Simulation summary

DFT (PBE) predicts that tungsten phosphide (space group No. 109) (+2% uniaxial strain along [100]) has a density of states N(E) averaged over approximately E$_F$ ± 0.2 eV of 0.519 states/eV per atom and a ⟨v$_F$⟩ of 4.895 10⁵ m/s.

DFT (PBE) predicts that IrSn4 (space group Ccce) (-0.75% biaxial strain in the (001) plane) (remark: doubtful) has a density of states N(E) averaged over approximately E$_F$ ± 0.2 eV of 0.415 states/eV per atom.

DFT (PBE) gives HfZr (space group No. 187) (at 1.5 GPa) a density of states N(E) averaged over approximately E$_F$ ± 0.2 eV of 0.900 states/eV per atom and a ⟨v$_F$⟩ of 3.108 10⁵ m/s.

PW91 predicts that CrSi2-type tantalum digermanide (+1.5% biaxial strain in the (0001) plane) has a density of states N(E) averaged over approximately E$_F$ ± 0.2 eV of 0.373 states/eV per atom, an E$_{strain}$ of 7.205 meV atom⁻¹ and a mean in-plane stress (negative in compression) of 4.433 GPa.

DFT (r2SCAN) gives RuSi$_2$ (space group No. 225) (on the lattice of CoSi2) a density of states N(E) averaged over approximately E$_F$ ± 0.2 eV of 0.579 states/eV per atom.

rSCAN gives AlB2-type yttrium diboride a density of states N(E) averaged over approximately E$_F$ ± 0.2 eV of 0.287 states/eV per atom and a ⟨v$_F$⟩ of 6.475 10⁵ m/s.

DFT (PBEsol) gives HfTa$_2$WC$_4$ (space group No. 160) a density of states N(E) averaged over approximately E$_F$ ± 0.2 eV of 0.302 states/eV per atom.

revTPSS gives W$_3$GeSi$_5$ (space group No. 8) (+1.5% uniaxial strain along [010]) (remark: doubtful) a density of states N(E) averaged over approximately E$_F$ ± 0.2 eV of 0.091 states/eV per atom.

SCAN gives Cr3Si (space group Pm-3n) (at 16 GPa) a density of states N(E) averaged over approximately E$_F$ ± 0.2 eV of 0.593 states/eV per atom.

PBE+D3(BJ) predicts that In$_4$P$_3$Cl$_3$ (space group No. 2) (-2% biaxial strain in the (001) plane) has a density of states N(E) averaged over approximately E$_F$ ± 0.2 eV of 0.305 states/eV per atom, an E$_{strain}$ of 4.067 meV atom⁻¹ and a mean in-plane stress (negative in compression) of -1.350 GPa.

DFT (PBEsol) gives Nb3Sb (space group Pm-3n) (+2% biaxial strain in the (111) plane, other dimensions held) a density of states N(E) averaged over approximately E$_F$ ± 0.2 eV of 0.614 states/eV per atom, an E$_{strain}$ of 17.95 meV atom⁻¹ and a mean in-plane stress (negative in compression) of 7.619 GPa.

DFT-LDA predicts that In$_2$Ag$_3$Ge$_2$ (space group No. 12) (remark: doubtful: it relaxed to a cell whose proportions differ from the given one's by over 8%) has a density of states N(E) averaged over approximately E$_F$ ± 0.2 eV of 0.307 states/eV per atom.

r2SCAN+rVV10 gives beta-Cr2N (space group P-31m) (+0.75% biaxial strain in the (0001) plane) a density of states N(E) averaged over approximately E$_F$ ± 0.2 eV of 0.957 states/eV per atom.

DFT (PBE) gives TbN (space group Fm-3m) (-1.6% uniaxial strain along [111]) (remark: doubtful) a density of states N(E) averaged over approximately E$_F$ ± 0.2 eV of 1.047 states/eV per atom and a spin polarisation of the electronic states near the Fermi level of -93.42 %.

revPBE gives niobium nitride (space group No. 186) a density of states N(E) averaged over approximately E$_F$ ± 0.2 eV of 0.290 states/eV per atom and a ⟨v$_F$⟩ of 3.109 10⁵ m/s.

DFT (PBE) gives W$_3$Mo$_2$ (space group No. 12) (-2% biaxial strain in the (010) plane) a density of states N(E) averaged over approximately E$_F$ ± 0.2 eV of 0.530 states/eV per atom and a mean in-plane stress (negative in compression) of -10.65 GPa.

DFT-LDA gives PbSnBi2 (space group R3m) a density of states N(E) averaged over approximately E$_F$ ± 0.2 eV of 0.354 states/eV per atom and a ⟨v$_F$⟩ of 3.476 10⁵ m/s.

DFT (PBEsol) gives SrSc$_2$NbO$_6$ (space group No. 155) a density of states N(E) averaged over approximately E$_F$ ± 0.2 eV of 0.473 states/eV per atom.

RPBE+SOC gives a sheet of SnTiSe4 (on the lattice of SnGeSe4) a density of states N(E) averaged over approximately E$_F$ ± 0.2 eV of 0.258 states/eV per atom.

RPBE gives Li₂AuCuCd₄ (space group R3m) a density of states N(E) averaged over approximately E$_F$ ± 0.2 eV of 0.294 states/eV per atom.

PBE+D4 gives AgZn (space group No. 166) (on the lattice of CuZn) a density of states N(E) averaged over approximately E$_F$ ± 0.2 eV of 0.236 states/eV per atom and a ⟨v$_F$⟩ of 12.91 10⁵ m/s.

DFT (PBEsol) predicts that a 2D sheet of Ni$_2$PClBr$_2$ (-3% uniaxial strain in its plane, at right angles to a shortest lattice vector) has a density of states N(E) averaged over approximately E$_F$ ± 0.2 eV of 0.445 states/eV per atom, a spin polarisation of the electronic states near the Fermi level of -18.32 %, a maximum local spin moment of 0.717 Bohr magnetons and a uniaxial stress (tension positive) of -2.130 N/m.

DFT (PBE) predicts that Ti$_2$NBr (space group No. 187) has a density of states N(E) averaged over approximately E$_F$ ± 0.2 eV of 0.654 states/eV per atom, a ⟨v$_F$⟩ of 2.830 10⁵ m/s, a Voigt–Reuss–Hill shear modulus of 77.23 GPa, a Young's modulus (Voigt–Reuss–Hill average) of 191.8 GPa, a single-crystal elastic constant C11 of 269.1 GPa and a single-crystal elastic constant C12 of 71.77 GPa.

DFT (PBE) gives TiGeSi (space group No. 22) (+0.5% biaxial strain in the (001) plane) a density of states N(E) averaged over approximately E$_F$ ± 0.2 eV of 0.363 states/eV per atom, an E$_{strain}$ of 0.509 meV atom⁻¹ and a mean in-plane stress (negative in compression) of 1.249 GPa.